DFT results

Mo(110)-(2×1)-O (θ = 1/2, 3-fold hollow sites), C atom (in C9H17N2Zr; bonded to H, 2 C and Zr; one of 5 alike) of reacted ZrCp(NMe2)3 (split into C9H17N2Zr (on Mo and O) and C2H6N (on Mo)), coverage 0.89 per nm² / PBEsol ΔSCF on r²SCAN+rVV10 geometries (remark: its lab check passed, but had no case like this; other products may be lower) / core-level C 1s binding energy (from the Fermi level, calibrated to one measured line) 284.91 eV